First-principles data

SrCaAsI (Pmm2) by rev-vdW-DF2 -> ΔHf -1.25 eV atom⁻¹
Cs2SiF6 (Fm-3m) by r2SCAN+D3(BJ)-ATM -> ΔHf -3.45 eV atom⁻¹; vs lab value: formation enthalpy -2801 kJ/mol (298 K)